{"formula": "monoclinic HfO2", "case": "pair made of fluorine in an interstitial position and calcium replacing hafnium, net magnetization 1 μB (q = -2), 0 μB (q = -3), metastable geometry for q = -3", "xc": "DD-r2SCAN", "remark": "one charge is never the lowest (negative U); such values missed their lab check", "vertical luminescence energy for conduction-band electron capture, initial defect charge -2 [eV]": 1.92, "Franck-Condon photoionization energy for electron release from charge -3 [eV]": 5.35}
{"formula": "monoclinic ZrO2", "sg": "P21/c", "case": "pair made of tantalum replacing zirconium and germanium replacing zirconium, charge +1, atom: Ge with 6 O at 1.86 to 2.17 Å, part of the defect", "xc": "HSE06 ΔSCF on r2SCAN geometries", "remark": "such values missed their lab check", "ΔEB(Ge 2p) relative to Ge_Zr (q = 0) [eV]": 0.17}
{"formula": "heavily sodium-doped ZnSe (F-43m, 1.4×10²¹ dopant atoms/cm³ on 6.25% of the zinc sites)", "case": "neutral dopants on a regular lattice, r2SCAN cell of the dopant-free crystal, SOC off", "xc": "LAK on r2SCAN geometries", "remark": "not checked against measurements", "relative band velocity at EF (doped/undoped, with the dopant-array band-folding correction)": 0.84, "fraction of spectral weight remaining in the unfolded band at the Fermi surface (FS) [%]": 78, "contribution of sodium orbitals to the band on the Fermi surface (FS) [%]": 0.3, "projection of the pristine host band onto the atom the dopant replaces, at the Fermi surface [%]": 1.5}
{"formula": "atomic H adsorbed on Ir(211) precovered with 9.1 O per nm²", "case": "1.09 nm² cell", "xc": "rev-vdW-DF2", "remark": "the layer rearranges into a lower form than its reference; the search may have missed a lower arrangement of the layer", "net Bader charge of the adsorbate [e]": -0.07, "adsorption-induced work function change [eV]": -0.02, "highest unscaled harmonic adsorbate frequency ω_max [1/cm]": 1524}
{"formula": "reconstructed amorphous Al2O3 with F", "case": "one impact of a neutral 50 eV Ar atom, normally incident, aimed 0.41 Å from Al at depth 1.6 Å and 1.94 Å from O at depth 0.8 Å, substrate temperature 0 K, depths relative to the highest substrate atom, negative above it", "xc": "r2SCAN molecular dynamics", "remark": "one trajectory, not a mean; a learned potential made the glass", "potential energy gained by the system at time 32.6 fs [eV]": 21.21, "potential energy gained by the system at time 50.4 fs [eV]": 22.26, "potential energy gained by the system at time 151 fs [eV]": 24.02, "potential energy gained by the system at time 210 fs [eV]": 17.59, "potential energy gained by the system at time 261.6 fs [eV]": 15.98, "potential energy gained by the system at time 314.4 fs [eV]": 14.16}
{"formula": "protolytic elimination of CH4 from SiH(CH3)2(OCH3) + CH3OH to form SiH(CH3)(OCH3)2 in the gas phase", "xc": "ωB97X-D3(BJ)", "length of the newly formed Si–O bond in the first product [Å]": 1.65, "Mayer bond order (MBO) of the newly formed Si–O bond in the first product": 1.16, "Hirshfeld charge q(Si) in the first product [e]": 0.46, "distance between the newly bonded H and C atoms in the second product [Å]": 1.10, "BO_Mayer(H–C) of the new bond in product 2": 1.00}
{"formula": "Nb(110) with 3.3×10¹⁴ cm⁻² Cl adsorbed on the terrace", "case": "etch step *NbCl3 + *Cl → NbCl4(g) (the Nb is an adatom, and takes Cl from the terrace), surface area of 1.23 nm² per cell", "xc": "r2SCAN+rVV10", "remark": "not checked against measurements; a higher saddle may lie on the way; the saddle may be that of another motion", "E_act [eV]": 0.50, "reverse barrier from the adsorbed products [eV]": 0.31}
{"formula": "NH2/NH-terminated β-Si3N4(0001) (6.0 and 6.0 nm⁻², respectively)", "case": "etch step (*N)2(*NH)Si(NH2) + HBr(g) → (*N)2(*NH)SiBr + NH3(g) (HBr replacing NH2), surface area of 1.50 nm² per cell", "xc": "rev-vdW-DF2//r2SCAN+rVV10", "remark": "not checked against measurements; a proton is already shared or passed in the adsorbed state", "ΔE_ads before reaction (negative if bound) [eV]": -1.07}
{"formula": "the gas-phase protolysis AlH(C2H5)2 + H2 → AlH2(C2H5) + C2H6", "xc": "PW6B95-D3(BJ)//ωB97X-D3(BJ)", "remark": "the same calculation in ωB97M-V missed its lab check on activation energies", "activation enthalpy at 298 K relative to the separated reactants on the singlet surface [kJ mol⁻¹]": 96.9}
{"formula": "amorphous 3:1:1 indium-gallium-zinc oxide", "case": "In atom (bonded to 6 O; 3.60 Å from the defect) at interstitial H (charge -1; as a hydroxyl; nearest metals Ga at 2.5 Å, In at 2.7 Å, Ga at 2.7 Å, In at 2.9 Å and Ga at 3.1 Å)", "xc": "r2SCAN meta-GGA", "remark": "not checked against measurements; a learned potential made the glass; it may ionize in a larger cell; metals trap two of the electrons, and in HSE06 such forms are almost never as stable as charge +1; includes a lasting rearrangement of the glass; without the cell's charged background, about 0.2 eV higher per unit of positive charge; with the core hole its sign may differ", "ΔEB(In 1s, initial state) with respect to the pristine-film In average [eV]": -0.06, "initial-state ΔBE(In 1s) vs. the same atom without the defect [eV]": -0.31}
{"formula": "the reaction Si2Cl6* → SiCl2SiCl3* + Cl* on Co/Si-terminated CoSi(100) precovered with 20.5 Co per nm²", "case": "1.17 nm² cell", "xc": "r2SCAN+rVV10//rev-vdW-DF2", "remark": "the same calculation in rev-vdW-DF2 missed its lab check on clean surfaces' barriers; the energy of spin polarization is rev-vdW-DF2's; it may split as it lands; the slab's lower magnetic state isn't used; further bonds break past the saddle", "reaction barrier measured from the adsorbed reactant [eV]": 0.14}
{"formula": "amorphous In-Ga oxide (In:Ga = 2:1)", "case": "Ga atom (bonded to 4 O; to 5 O without the defect; 3.18 Å from the defect) at an O vacancy holding one H (charge -1; as H on metal; the missing O was bonded to 1 In and 2 Ga; nearest metals In at 1.7 Å, Ga at 1.9 Å, Ga at 2.4 Å, In at 3.2 Å and Ga at 3.4 Å)", "xc": "HSE06 on r2SCAN geometries", "remark": "such values missed their lab check; a learned potential made the glass; it may ionize in a larger cell; metals trap two of the electrons, and in HSE06 such forms are almost never as stable as charge +1; the sign means little, as η is near 1", "NQCC C_Q for Ga-71 [MHz]": -19.7}
{"formula": "Ta at the coincidence interface of Cu(001) with TiN(001)", "case": "one solute atom per 0.83 nm², matched at 13:9 surface cells, rotated by 33.7°, TiN strained by 1.5% and 1.5%", "xc": "RPBE", "remark": "not checked against measurements; an idealized interface, with no sites tried inside the TiN", "segregation energy at the preferred site with respect to the substitutional position in bulk Cu (negative = exothermic) [eV]": -1.42}
{"formula": "Th interface diffusion at the Ir(111) ∥ TaN(0001) CSL interface (WC-type TaN, N termination)", "case": "commensurate 16:13 interface supercell, rotated 13.9°, TaN strained 2.7%/2.7%", "xc": "r2SCAN meta-GGA", "remark": "this method missed its lab check; an idealized interface", "segregation energy relative to the most stable site in bulk Ir (negative = favourable) [eV]": -5.76}
{"formula": "HfSiO4", "sg": "I41/amd", "case": "Si on Hf's site next to interstitial H, charge 0, spin 1/2, about C1 symmetry, nucleus: O with 1 Si at 1.61 Å and 1 Hf at 2.15 Å, 2.54 Å from the atom with the most spin", "xc": "PBEsol on HSE06 geometries", "remark": "this charge is never the stable one; the sign means little, as η is near 1", "CQ(¹⁷O) [MHz]": -2.14}
{"formula": "amorphous 1:4:1 indium-gallium-zinc oxide", "case": "Ga atom (bonded to 4 O; 3.87 Å from the defect) at interstitial H (charge -1; as H on metal; nearest metals Ga at 1.7 Å, Ga at 1.8 Å, Ga at 2.7 Å, Ga at 2.9 Å and Zn at 3.2 Å)", "xc": "r2SCAN meta-GGA", "remark": "such values missed their lab check; a learned potential made the glass; usually not the lowest form at this charge", "NQCC C_Q for Ga-71 [MHz]": -8.6, "electric-field-gradient (EFG) asymmetry η": 0.73}
{"formula": "amorphous phase of GeS2", "case": "one Xe atom", "xc": "transition-state theory on r2SCAN+rVV10", "remark": "not checked against measurements; a learned potential made the glass; uncertain by an order of magnitude or more; a real film may be far more permeable; in some cells the barrier is only a lower bound for its path, or the top is approximate, as no saddle converged", "5-cell median of log₁₀ permeability at 25 °C in the dilute limit, with permeability in mol·m/(m²·s·Pa)": -29.8, "5-cell median of log₁₀ permeability at 200 °C in the dilute limit, with permeability in mol·m/(m²·s·Pa)": -24.1, "5-cell median of log₁₀ permeability at 400 °C in the dilute limit, with permeability in mol·m/(m²·s·Pa)": -21.2}
{"formula": "amorphous In-Zn oxide (In:Zn = 5:1)", "case": "O atom (bonded to 3 In and 1 Zn; 3.55 Å from the defect) at an O vacancy (charge 0; the missing O was bonded to 3 In; nearest metals In at 1.6 Å, In at 1.7 Å, In at 2.0 Å and In at 3.8 Å)", "xc": "LAK on r2SCAN geometries", "remark": "such values missed their lab check; a learned potential made the glass; the sign means little, as η is near 1", "electric quadrupole coupling constant C_Q of the O-17 nucleus [MHz]": -2.96}
{"formula": "oxygen interstitial close to the amorphous HfO2/amorphous InGa3Zn2O8 interface", "case": "interface 1, depth 3.1 Å into a-HfO2, CN(Hf) = 1 and CN(O) = 2 for charge +2, CN(Hf) = 4 for charge -2", "xc": "HSE06 hybrid DFT", "remark": "one site in one model; the defect moves or rebonds away from this site; this method missed its lab check; includes rebonding", "vertical CTL (+1 → 0) referenced to the VBM of a-InGa3Zn2O8 [eV]": 3.49, "Franck-Condon relaxation energy in charge state 0 after the vertical transition from +1 [eV]": 1.70, "vertical CTL (0 → +1) referenced to the VBM of a-InGa3Zn2O8 [eV]": 0.53, "Franck-Condon relaxation energy in charge state +1 after the vertical transition from 0 [eV]": 1.26, "ΔQ (+1/0) [amu^½ Å]": 8.5}
{"formula": "the reaction AlH(CH3)2* → Al(CH3)2* + H* on Al/Sc-terminated Al3Sc(111) precovered with 8.6 Br per nm²", "case": "1.16 nm² cell", "xc": "harmonic transition-state theory on rev-vdW-DF2", "remark": "this method missed its lab check on clean surfaces' barriers; the saddle has no imaginary mode on a rigid slab", "log10(kf/s⁻¹) at 200 °C": 12.7, "log10(kf/s⁻¹) at 300 °C": 12.6, "log10(kf/s⁻¹) at 400 °C": 12.6}
{"formula": "oxidative addition of CH3OH to Rh(hfac)(CO)2 in the gas phase, giving RhH(CH3O)(hfac)(CO)2", "case": "hfac: hexafluoroacetylacetonate", "xc": "PW6B95-D3(BJ)//ωB97X-D3(BJ)", "remark": "the same calculation in ωB97M-V missed its lab check on activation energies", "activation enthalpy at 298 K relative to the separated reactants on the singlet surface [kJ mol⁻¹]": 179.7}
{"formula": "Mg solute at the CSL-matched Cu(111)‖W(110) interface", "case": "one solute atom per 1.11 nm², with W strained -0.3% and -2.3% to fit a 10:8 surface-cell match at 5.3° rotation", "xc": "RPBE", "remark": "the same calculation in r2SCAN missed its lab check; an idealized interface, with no sites tried inside the W; the conductor would break within itself first", "effect of solute on work of separation, per solute atom, Rice-Wang (positive = cohesion-enhancing, negative = embrittling), W-side fracture surface carrying the solute [eV]": -0.16}
{"formula": "AlAs", "sg": "F-43m", "case": "Al primary knock-on atom (PKA), primary knock-on atom with 4 bonds to As, given 22.6 eV of kinetic energy along [-1 -0.72 0.65], 11° from head-on with a bonded neighbor, aimed 0.5 Å wide of the As atom 2.4 Å ahead, one 144-atom simulation at 0 K", "xc": "r2SCAN meta-GGA", "remark": "not checked against measurements", "stored energy E_stored of the displacement damage after structural relaxation [eV]": 7.78}
{"formula": "amorphous 4:1:1 indium-gallium-zinc oxide", "case": "O atom (bonded to 2 In and 1 Ga; 3.21 Å from the defect) at an O vacancy (charge 0; the missing O was bonded to 4 In; nearest metals In at 2.0 Å, In at 2.1 Å, In at 2.5 Å, In at 2.7 Å and Ga at 3.4 Å)", "xc": "r2SCAN meta-GGA", "remark": "not checked against measurements; a learned potential made the glass; with the core hole its sign may differ", "ΔEB(O 1s, initial state) with respect to the pristine-film O average [eV]": 0.16, "initial-state ΔBE(O 1s) vs. the same atom without the defect [eV]": -0.05}
{"formula": "amorphous In-Ga-Zn oxide (In:Ga:Zn = 2:1:1)", "case": "O atom (bonded to 3 In and 1 Ga; 3.21 Å from the defect) at an O vacancy holding one H (charge +1; as H on metal; the missing O was bonded to 3 In and 1 Zn; nearest metals In at 2.0 Å, Zn at 2.0 Å, In at 2.3 Å, In at 2.4 Å and Ga at 3.2 Å)", "xc": "r2SCAN meta-GGA", "remark": "not checked against measurements; a learned potential made the glass; without the cell's charged background, about 0.2 eV higher per unit of positive charge; with the core hole its sign may differ", "ΔEB(O 1s, initial state) with respect to the pristine-film O average [eV]": 0.35, "initial-state ΔBE(O 1s) vs. the same atom without the defect [eV]": 0.15}
{"formula": "gaseous GeCl2(OMe)", "case": "name: dichloro(methoxo)germanium", "xc": "G0W0@ωB97X-D3(BJ)//ωB97X-D3(BJ)", "remark": "not checked against measurements", "binding energy of occupied level 19, counted from the highest, with levels of like energy grouped [eV]": 22.9, "binding energy of occupied level 20, counted from the highest, with levels of like energy grouped [eV]": 25.0, "binding energy of occupied level 21, counted from the highest, with levels of like energy grouped [eV]": 25.6, "binding energy of occupied level 22, counted from the highest, with levels of like energy grouped [eV]": 31.3}
{"formula": "a free-standing (001) film of 6 cation layers cut from monoclinic (P21/c) HfO2", "case": "2×1 cell, bare, doped with 2 In for Hf and 1 O vacancy per 53 Å² cell, dopants in the middle layers", "xc": "PBEsol on r2SCAN+rVV10 geometries", "remark": "not checked against measurements", "ΔE_sol per In, C-type In2O3 → m-HfO2 [eV per In]": 1.001, "magnitude of the doping-induced change in the vacuum-level step [eV]": 0.47}
{"formula": "Os", "sg": "P63/mmc", "case": "La migration by the vacancy mechanism, on Os's site, paired with a vacancy of Os", "xc": "RPBE on r2SCAN geometries", "remark": "not checked against measurements", "migration barrier within the (001) plane [eV]": 3.79, "upper-bound activation energy for migration in three dimensions [eV]": 3.92}
{"formula": "Hf at the Mo(110)/TiN(111) coincidence interface with Ti-terminated TiN", "case": "area per solute 0.98 nm², supercell with 14:13 surface cells, rotation angle 0.8°, in-plane strains in TiN of 0.2% and -2.7%", "xc": "RPBE", "remark": "not checked against measurements; an idealized interface, with no sites tried inside the TiN", "segregation energy at the preferred site with respect to the substitutional position in bulk Mo (negative = exothermic) [eV]": 0.16}
{"formula": "CH3OH* dissociation to CH2OH* + H* on CH2CHCH2/Ru(0001) with 2.9 CH2CHCH2 species/nm²", "case": "in-plane cell area 1.02 nm²", "xc": "harmonic transition-state theory on rev-vdW-DF2", "remark": "this method missed its lab check on clean surfaces' barriers; any barrier to entering the layer is left out", "log10 of the reactive sticking probability at 300 °C, assuming no blocking by the layer": -5.4}
{"formula": "AlN(10-10), with one OH on each top Al and one H on each top N", "case": "band of the C-H stretch of CH3 bonded to N (the 3rd highest in wavenumber of 3 such; one mode per cell) at the reacting site after the step O-H* + Hf(NMe2)4 → O-Hf(NMe2)3* + HNMe2, 0.9 nm² cell", "xc": "r2SCAN+rVV10", "remark": "the product may have lower forms", "d_avg of the bonds involved in the stretching mode [Å]": 1.106}
{"formula": "ZnO(10-10) (wurtzite, P6_3mc, clean surface)", "case": "etch step SF4(g) → F (on 2 Zn) + SF3 (on 1 O) (SF4 breaking its S-F bond), simulation cell of 1.34 nm²", "xc": "HSE06-D3(BJ)//r2SCAN+rVV10", "remark": "not checked against measurements; the adsorbed state is a chemically bound adduct; the path starts from an adduct", "ΔE_ads prior to reaction (< 0 when bound) [eV]": -1.27}